{"compound": "hexagonal CoNiP", "space_group": "No. 189", "method": "r²SCAN", "magnetization M [μ_B/atom]": 0.0}
{"compound": "Co1 Ir1 P1", "space_group": "No. 129", "method": "r²SCAN", "mass density [g/cc]": 12.18, "E_compound − E_competing phases [meV atom⁻¹]": 66, "atomization energy per atom [eV/atom]": 5.49, "electronic DOS g(E_F) [per eV per atom]": 0.40}
{"compound": "Si: the Si(001) surface with 1 C, 1 Si, 1 Sn and 2 H added, structure 85f3ce", "method": "PBEsol", "energy difference ΔE with respect to the starting configuration [eV]": -1.74}
{"compound": "Os1 Ti2", "space_group": "No. 139", "method": "PBE", "mean atomic volume [A^3/atom]": 15}